Calculated properties

HSE06 gives a neutral indium antisite on the aluminum site (site 4 of 4) in In2Al2N3Sb [Pm, #6] (32-atom supercell) a density of electronic states g(E) within roughly 0.4 eV on either side of the Fermi level of 0.101 states/eV per atom.
HSEsol predicts that W3MoGe2Si6 [C2/m] has a density of electronic states g(E) within roughly 0.4 eV on either side of the Fermi level of 0.079 states/eV per atom.